Calculated properties

We ran PW91 on WO2Cl (P4/mmm) and found that its mean atomic volume is 17.8 Å³ per atom.
When Li2MgSn (P63/mmc) is calculated with DFT (PBE), the mean atomic volume is 21.9 Å³ per atom.
We ran CHGNet 0.3.0 (machine-learned potential) on cubic LuH2 ((111) biaxial strain, ε = +1%) and found that its lowest optical phonon frequency at Γ (imaginary shown as negative) is 469.9 cm^-1.
When Dy3Co6In2 (Im-3m) is calculated with DFT (PBE), the mean atomic volume is 17.4 Å³ per atom.